Simulation summary

At the LDA level, tetragonal KAlSe2 [No. 140] shows a hole conductivity effective mass (directional harmonic mean) of 0.736 m_e. At the PBEsol level, rhombohedral Ba2MgV2O8 [No. 166] (remark: doubtful) shows a hole conductivity effective mass (directional harmonic mean) of 1.742 m_e. According to r2SCAN, tetragonal Cs2SrH4 [No. 139] has a hole conductivity effective mass (directional harmonic mean) of 1.276 m_e. At the r2SCAN level, cubic ScPdAs [No. 216] shows a hole conductivity effective mass (directional harmonic mean) of 0.192 m_e. According to r²SCAN+D3(BJ), SrHfP2O8 [P-3m1] has a hole conductivity effective mass (directional harmonic mean) of 2.138 m_e. At the r2SCAN level, SrGa2O4 [C2] shows a hole conductivity effective mass (directional harmonic mean) of 1.313 m_e. At the r2SCAN level, monoclinic Ba2CaB2SeS5 [No. 8] shows a hole conductivity effective mass (directional harmonic mean) of 0.842 m_e, an ω_max(Γ) of the simulation cell of 851.2 cm-1 and a Ba2CaB2S6–Ba2CaB2Se6 mixing energy (C2/m endmembers as reference) of 0.243 meV/atom. At the r2SCAN level, rhombohedral Sc4Al3N7 [No. 160] shows a hole conductivity effective mass (directional harmonic mean) of 0.462 m_e. According to r2SCAN, CaC4S4 [I41/amd] (remark: doubtful) has a hole conductivity effective mass (directional harmonic mean) of 1.831 m_e. At the rVV10 level, trigonal HfZr2S4Se2 [No. 164] shows a hole conductivity effective mass (directional harmonic mean) of 0.322 m_e, a Voigt–Reuss–Hill shear modulus of 23.92 GPa, an E_VRH of 59.34 GPa, a C11 of 124.8 GPa and a C12 of 26.87 GPa. At the HSE06 level, monoclinic Ba4SbI2Cl3 [No. 8] shows a hole conductivity effective mass (directional harmonic mean) of 0.721 m_e. According to LDA, tetragonal CsMg4P3 [No. 123] has a hole conductivity effective mass (directional harmonic mean) of 0.650 m_e.